DFT results

When hexagonal LaAuGa (P63/mmc, no. 194) is calculated with vdW-DF-C09 (remark: without LO-TO splitting), the highest-frequency Γ mode without LO–TO splitting is 199 1/cm. We ran GGA-PBEsol on BeCdSSe (P3m1) (-1.2% biaxial strain in the (0001) plane) (remark: without LO-TO splitting) and found that its highest-frequency Γ mode without LO–TO splitting is 516 1/cm.